{"formula": "AlB4P3As2", "sg": "R3m", "xc": "GFN1-xTB (tight binding)", "reciprocal of the direction-averaged inverse hole effective mass [m0]": 0.341, "shear modulus (VRH average) [GPa]": 80.88, "isotropic Young's modulus in the Voigt–Reuss–Hill (VRH) scheme [GPa]": 200.1, "elastic tensor component C11 [GPa]": 255.0, "elastic tensor component C12 [GPa]": 58.24}
{"formula": "cesium thallium yttrium selenide (CsTlY2Se4)", "sg": "P-6m2, no. 187", "xc": "PBEsol", "reciprocal of the direction-averaged inverse hole effective mass [m0]": 0.559, "shear modulus (VRH average) [GPa]": 23.31, "isotropic Young's modulus in the Voigt–Reuss–Hill (VRH) scheme [GPa]": 58.89, "elastic tensor component C11 [GPa]": 69.06, "elastic tensor component C12 [GPa]": 25.51}
{"formula": "HfZrN2O", "sg": "I4mm, no. 107", "xc": "mBJ", "remark": "doubtful", "reciprocal of the direction-averaged inverse hole effective mass [m0]": 0.819}
{"formula": "ordered Mg0.75Cd0.25O", "sg": "P-43m, no. 215", "xc": "PBEsol", "reciprocal of the direction-averaged inverse hole effective mass [m0]": 1.469, "shear modulus (VRH average) [GPa]": 36.95, "isotropic Young's modulus in the Voigt–Reuss–Hill (VRH) scheme [GPa]": 100.1, "elastic tensor component C11 [GPa]": 138.0, "elastic tensor component C12 [GPa]": 103.5}
{"formula": "AlPSe3", "sg": "C2/m", "xc": "rVV10", "remark": "doubtful", "reciprocal of the direction-averaged inverse hole effective mass [m0]": 0.588}
{"formula": "magnesium vanadium chloride (MgV2Cl6)", "sg": "C2/m, no. 12", "xc": "rVV10", "remark": "not the ground state; doubtful", "reciprocal of the direction-averaged inverse hole effective mass [m0]": 5.826}
{"formula": "GeGa2O4", "sg": "Ama2", "xc": "PBEsol", "remark": "doubtful", "reciprocal of the direction-averaged inverse hole effective mass [m0]": 2.674}
{"formula": "Sr2LuSbO6", "sg": "C2/m", "xc": "PBEsol", "remark": "doubtful: two programs disagree under PBEsol", "reciprocal of the direction-averaged inverse hole effective mass [m0]": 1.382}
{"formula": "ordered MgSe0.5Te0.5", "sg": "R-3m, no. 166", "xc": "TASK", "reciprocal of the direction-averaged inverse hole effective mass [m0]": 0.382}
{"formula": "Sr2Ca2AsS2Cl", "sg": "Imm2, no. 44", "xc": "PBEsol", "reciprocal of the direction-averaged inverse hole effective mass [m0]": 0.411, "shear modulus (VRH average) [GPa]": 31.23, "isotropic Young's modulus in the Voigt–Reuss–Hill (VRH) scheme [GPa]": 76.78, "Poisson's ratio (Voigt–Reuss–Hill average)": 0.229, "longitudinal sound speed in the polycrystalline material [km s⁻¹]": 5.069}
{"formula": "Na3InI5Cl", "sg": "P1, no. 1", "xc": "r2SCAN", "remark": "doubtful", "reciprocal of the direction-averaged inverse hole effective mass [m0]": 1.788}
{"formula": "TiIrBi intermetallic", "sg": "F-43m, no. 216", "xc": "LDA", "reciprocal of the direction-averaged inverse hole effective mass [m0]": 0.386, "shear modulus (VRH average) [GPa]": 49.72, "isotropic Young's modulus in the Voigt–Reuss–Hill (VRH) scheme [GPa]": 135.2, "elastic tensor component C11 [GPa]": 230.5, "elastic tensor component C12 [GPa]": 126.2}
{"formula": "ordered Mg0.25Zn0.25Cd0.5S0.75Se0.25", "sg": "Cm, no. 8", "xc": "LDA", "reciprocal of the direction-averaged inverse hole effective mass [m0]": 0.305}
{"formula": "CsCdGaCl6", "sg": "P312", "xc": "PBEsol+D3(BJ)", "remark": "doubtful", "reciprocal of the direction-averaged inverse hole effective mass [m0]": 8.608}
{"formula": "BiSb3Te4I4", "sg": "P3m1, no. 156", "xc": "MS1", "reciprocal of the direction-averaged inverse hole effective mass [m0]": 0.622}
{"formula": "lanthanum yttrium molybdenum nitride (LaYMo2N6)", "sg": "Pm, no. 6", "xc": "LDA", "remark": "doubtful", "reciprocal of the direction-averaged inverse hole effective mass [m0]": 1.340}